Computed values

- Sr4MgZn3 (Pmm2, No. 25), neutral Mg antisite on the Sr site (next to 7 Zn), 32 atoms per supercell, pure elements as reference: MACE-MPA-0 (machine-learned potential) (remark: doubtful: it relaxed to a cell whose proportions differ from the given one's by over 8%) E_form 0.5 eV
- RhAsS (Pca21): hybrid DFT (HSE06) calculated smallest valence-to-conduction band gap at the same k-point 2.349 eV
- AuSn4Sb3 (Pmn2_1, No. 31), neutral Au antisite on the Sn site (site 1 of 3), 32 atoms per supercell, pure elements as reference: DFT (r2SCAN) (remark: doubtful: it includes the strain energy of another functional's geometry) E_form 0.1 eV
- HfP2O6Cl2 (P-3m1, No. 164): GW (G₀W₀@HSE06) calculated energy band gap 8.2 eV
- La2Pt4AuSn3 (P-4m2, No. 115), neutral vacancy on the Pt sublattice (site 3 of 3), 30 atoms per supercell, pure elements as reference: DFT (PBEsol) E_form 1.4 eV
- In4Al5GaAs8Bi2 (C2): DFT (r2SCAN) E_f -0.4 eV atom⁻¹
- CaPb4S5 (Immm, No. 71): DFT (PBEsol) calculated maximum gap around the Fermi energy 0.692 eV, calculated gap between the highest occupied and lowest unoccupied levels 0.692 eV
- Ba2Ca4Bi3F2 (I4/mmm, No. 139), neutral vacancy on the Bi sublattice (8-fold site), 33 atoms per supercell, pure elements as reference: MACE-MPA-0 (machine-learned potential) E_form 3.5 eV